DFT results

When cubic ruthenium monosilicide in Pm3̄m (pure shear stress on the (110) plane in the [001] direction) is calculated with DFT-PBEsol (remark: the same calculation in r2SCAN missed its lab check; in r2SCAN an instability sets in before the peak), the ideal shear strength (ISS) taken as the first peak in true stress is 17.2 GPa.

When W5Si3 in I4/mcm (W5Si3-type structure, in shear on (110) along [1-11], other stresses relaxed) is calculated with DFT-PBEsol (remark: the same calculation in r2SCAN missed its lab check; the crystal gives way abruptly), the ideal shear strength (ISS) taken as the first peak in true stress is 18.6 GPa.

When tetragonal titanium monoaluminide in P4/mmm (L1₀, (111)[11̄0] shear, other stresses relaxed) is calculated with DFT-PBEsol (remark: the same calculation in r2SCAN missed its lab check), the ideal shear strength (ISS) taken as the first peak in true stress is 7.60 GPa.

When cubic purple gold in Fm3̄m (C1 fluorite lattice, fully relaxed shear along [112̄] on the (111) plane) is calculated with DFT-r2SCAN (remark: this method missed its lab check; in r2SCAN an instability sets in before the peak), the ideal shear strength (ISS) taken as the first peak in true stress is 9.91 GPa and the ratio of ideal shear strength to shear modulus is 0.294.

When TiSi2 in Cmcm (C49 structure, axes a < c < b, in shear on (001) along [100], other stresses relaxed) is calculated with RPBE (remark: the same calculation in r2SCAN missed its lab check; in r2SCAN an instability sets in before the peak), the ideal shear strength (ISS) taken as the first peak in true stress is 16.2 GPa.

We ran DFT-PBEsol on cubic rhodium aluminide in Pm3̄m (pure shear stress on the (110) plane in the [11̄1] direction) (remark: the same calculation in r2SCAN missed its lab check) and found that its ideal shear strength (ISS) taken as the first peak in true stress is 13.6 GPa.

We ran RPBE on tetragonal titanium trialuminide in I4/mmm (D0₂₂, shear (010)/[100], all other stress components relaxed) (remark: the same calculation in r2SCAN missed its lab check) and found that its ideal shear strength (ISS) taken as the first peak in true stress is 18.4 GPa.

We ran DFT-r2SCAN on TaN in P-6m2 (WC-type structure, in shear on (11-20) along [0001], other stresses relaxed) (remark: this method missed its lab check; in r2SCAN an instability sets in before the peak) and found that its ideal shear strength (ISS) taken as the first peak in true stress is 37.7 GPa and its ratio of ideal shear strength to shear modulus is 0.150.

We ran DFT-PBEsol on CaO in Fm-3m (in shear on (111) along [11-2], other stresses relaxed) (remark: the same calculation in r2SCAN missed its lab check; in r2SCAN an instability sets in before the peak) and found that its ideal shear strength (ISS) taken as the first peak in true stress is 21.6 GPa.

We ran DFT-PBEsol on an ordered alloy with P on 1 of 16 Ge sites in germanium in Fd3̄m (F4̄3m Ge₁₅P cell, zero net charge, (111)[112̄] shear deformation with all other strains free to relax) (remark: not checked against measurements; earlier instabilities weren't tested) and found that its ideal shear strength (ISS) taken as the first peak in true stress is 3.93 GPa, its engineering shear strain γ at the ideal shear strength is 25.8 % and its solute-induced relative change in the ideal shear strength (ISS) of the host is -17.0 %.

When tetragonal elemental tin in I4₁/amd (tI4 white-tin structure, shear on (110) along [001], others relaxed) is calculated with DFT-PBEsol (remark: the same calculation in r2SCAN missed its lab check; in r2SCAN an instability sets in before the peak), the ideal shear strength (ISS) taken as the first peak in true stress is 1.84 GPa.

When orthorhombic zirconium oxide in Pca2₁ (polar orthorhombic cell, lattice parameters b < c < a, shear along [010] on (001), other stresses fully relaxed) is calculated with RPBE (remark: the same calculation in r2SCAN missed its lab check; the crystal gives way abruptly), the ideal shear strength (ISS) taken as the first peak in true stress is 5.52 GPa.